Computed values

When the Hf site occupied by Ti in a stack of amorphous HfO<sub>2</sub> between two TiN(001) contacts (in amorphous HfO<sub>2</sub>, 8.7 Å from the outermost electrode layer at interface 2, site with 6 O nearest neighbours, areal density 8.6×10¹³ cm⁻²) is calculated with r2SCAN (remark: one site in one model), the charge state at the electrode's Fermi level is -1 e, the number of Bader electrons that the electrode gains from the defect is -0.43, the Bader charge of the Ti atom is 2.05 e and the length of the Ti atom's shortest bond, to O is 1.940 Å.